Simulation summary

Crystal, Space group, System, Functional, Result
tin germanide (SnGe), #8, "Bi atom occupying a Ge lattice site (next to 2 Ge and 2 Sn), substitution level 1/18", r2SCAN, lattice constant a 14.41 Å; lattice constant b 4.391 Å; lattice constant c 6.157 Å; mean distance from the doped site to its 4 nearest neighbours 2.858 Å; change in volume per atom 2.294 %
tantalum molybdenum silicide (TaMoSi), #189, "As atom occupying a Si lattice site (6-fold site), substitution level 1/9", r2SCAN, lattice constant a 6.921 Å; lattice constant c 3.323 Å; mean distance from the doped site to its 6 nearest neighbours 2.460 Å; change in volume per atom 0.532 %